First-principles data

Crystal  Space group  Case  Theory  Remark  Result
the gas-phase reaction ReI4 → ReI3 + I  -  -  PBE0-D3(BJ)  a ground state's spin is unsure  Re-I distance to the leaving ligand in the reactant 2.559 Å; total Wiberg-Mayer bond order to the leaving ligand 1.03; relaxed force constant of the bond that breaks 188 N/m; Bader charge on the leaving ligand in the reactant -0.24 e; electronic dissociation energy to unrelaxed fragments 270 kJ/mol
amorphous Si3N4 with 4.3 NH2 and 4.3 NH per nm²  -  methoxo(methyl)bis(methylcyclopentadienyl)hafnium adsorbed on a full inhibitor layer of acetylacetone (enol) (bound by Hacac + NH2* → C5H7O2* + NH3; 3.4 per nm²), 1.16 nm² cell  optB88-vdW//r2SCAN+rVV10  not checked against measurements; one patch of a glass that a learned potential made; the slab has a lower form  molecular adsorption energy (negative if bound) -1.01 eV
polar o-phase (Pca21) ZrO2 (111) film with 5 layers of metal ions and vacuum on both sides  -  P ∥ c, 4 × (O → NH) per face, 46 Å² cell  r2SCAN+rVV10  not checked against measurements  polar displacement in the film's middle as a share of the bulk's (along the bulk's direction) 73 %; polar displacement of the cations relative to the anions in the film's middle (in-plane magnitude) 0.213 Å; polar displacement of the cations relative to the anions in the film's middle (toward the positive face) 0.065 Å
zinc-blende GaAs  F-43m  Al(i), q = +3  HSE06  -  distance from Al to As (the 4 nearest As) 2.48 Å; stretching force constant between Al and As (the 4 nearest As) 4.6 eV/Å²; distance from Al to Ga (the 6 nearest Ga) 2.96 Å; stretching force constant between Al and Ga (the 6 nearest Ga) 1.9 eV/Å²
a-InGaZnO4 at a low density of 5.24 g/cm³  -  Zn atom (bonded to 4 O; 3.89 Å from the defect) at an O vacancy holding one H (charge +1; as H on metal; the missing O was bonded to 1 In, 1 Ga and 1 Zn; nearest metals Ga at 1.5 Å, Zn at 2.4 Å, In at 3.3 Å, Zn at 3.4 Å and Zn at 3.4 Å)  HSE06 on r2SCAN geometries  such values missed their lab check; a learned potential made the glass  quadrupole coupling C_Q of ⁶⁷Zn -23.1 MHz
gaseous AsOBr3  -  name: tribromooxoarsenic  binary-encounter-Bethe (BEB) theory on Hartree-Fock orbitals with an ωB97M-V threshold  not checked against measurements  electron-impact ionization rate coefficient (Maxwellian electrons, kT = 2 eV) 3e-16 m³/s; electron-impact ionization rate coefficient (Maxwellian electrons, kT = 3 eV) 2.8e-15 m³/s; electron-impact ionization rate coefficient (Maxwellian electrons, kT = 5 eV) 2e-14 m³/s; electron-impact ionization rate coefficient (Maxwellian electrons, kT = 10 eV) 1.1e-13 m³/s
a free-standing (101) film of 6 cation layers cut from tetragonal (P42/nmc) HfO2  -  indexed on a 3.6 × 3.6 × 5.2 Å cell, bare, doped with 1 N for O and 1 F for O per 45 Å² cell, dopants in the second cation layer  r2SCAN+rVV10  not checked against measurements; includes the doped film's leaving its phase  mean number of cations bound to F 3; mean bond length of F 2.220 Å; mean Bader charge of F -0.81 e; mean number of cations bound to N 4; mean bond length of N 2.090 Å; mean Bader charge of N -1.64 e
the gas-phase dissociation GeMe3(dmae) → GeMe3 + dmae  -  dmae: 2-dimethylaminoethoxo  PBE0-D3(BJ)//ωB97X-D3(BJ)  not checked against measurements  bond dissociation energy at 0 K 3.73 eV
non-crystalline In-Zn oxide of metal composition In:Zn = 1:1  -  O atom (neighbours Zn at 1.91 Å (which has 4 O), In at 2.15 Å (5 O), In at 2.19 Å (6 O), In at 2.20 Å (6 O)), defect-free, melt-quenched sample 3, broadened by 1 eV, energy scale aligned to the experimental peak of ZnO  r2SCAN with a full core hole  not checked against measurements; a learned potential made the glass  peak cross-section of the O K-edge absorption (1st of 2 peaks) 1.01 Mb; peak cross-section of the O K-edge absorption (2nd of 2 peaks) 0.92 Mb
XeF2 adsorption complex on hydroxylated wz-ZnO(10-10) (3.0 terminal OH/nm², 3.0 bridging OH/nm², 3.0 H2O/nm²)  -  adsorbed without dissociation, 0.75/nm²  r2SCAN+rVV10  at best metastable, as a reacted form is lower in r2SCAN+rVV10  deformation energy of the surface 0.04 eV; deformation energy of the adsorbate 0.01 eV; interaction energy of the deformed adsorbate and surface -0.55 eV; nonlocal dispersion term of the adsorption energy -0.22 eV; zero-point energy change on adsorption 0.01 eV; highest harmonic wavenumber of the adsorbate 534 cm-1
reaction of SiF3–OSi(OH)2F (model compound for SiO2) with HF and the H3O⁺ ion that cleaves the Si–O linkage in water  -  3 additional explicit water molecules, 1 M preassociated etchant, associative pathway  PBE0-D3(BJ)/SMD//B3LYP-D4  this method missed its lab check  Gibbs energy barrier at 25 °C (largest rise from the reactants or any minimum reached first) 52.3 kJ/mol; log10 of the Eyring rate per bond in s⁻¹ (25 °C, 1 mol/L of preassociated etchant) 3.6
rocksalt-structured AlN with 16.7% of its cation sites taken by Be and 16.7% by Hf  -  0 GPa, Al32Be8Hf8N48 quasirandom supercell, single configuration  LDA  the same calculation in r2SCAN+rVV10 missed its lab check  energy relative to the wurtzite phase 138.8 meV per formula unit
atomic O adsorbed on amorphous SiO2 with 4.1 F per nm²  -  coverage 0.69 per nm²  r2SCAN+rVV10  not checked against measurements; distant slab atoms move, so it may depend on the cell's size; one small patch, and a learned potential made the glass; the surface is metastable, as it has a lower form; a bond of the surface opens  adsorption energy (negative if bound) -1.60 eV; adsorption energy (against half a free O2 molecule) 1.23 eV
an isolated pair of neutral C and Co atoms  -  lowest electronic state found, spin-unrestricted  scalar-relativistic r2SCAN  -  expectation value of S² (0.1 Å apart) 3.75; expectation value of S² (0.125 Å apart) 3.75; expectation value of S² (0.15 Å apart) 3.75; expectation value of S² (0.2 Å apart) 3.75; expectation value of S² (0.25 Å apart) 0.77; expectation value of S² (0.3 Å apart) 0.77
Cl substituting for Al at the coincidence interface of Al3Sc(111) with Ti-terminated TiN(111)  -  solute replacing Al, d = 3.6 Å from the interface plane, solute density 1/0.87 nm⁻², coincidence cell 1:4, twist 0°, ε(TiN) = -3.4%, -3.4%  r2SCAN  not checked against measurements; an idealized interface, with no sites tried inside the TiN  segregation energy from a substitutional site in bulk Al3Sc (negative if bound) -0.22 eV
adsorbate-free Mo (110) facet  -  O atom (in ClMoO2; bonded to Mo, and to 3 Mo of the surface; one of 2 alike) of reacted MoO2Cl2 (split into ClMo (on Mo), 2 × O (on Mo) and Cl (on Mo)), coverage = 0.89/nm2  r2SCAN ΔSCF on r2SCAN+rVV10 geometries  its lab check passed, but had no case like this; other products may be lower  core-level O 1s binding energy (from the Fermi level, calibrated to one measured line) 530.48 eV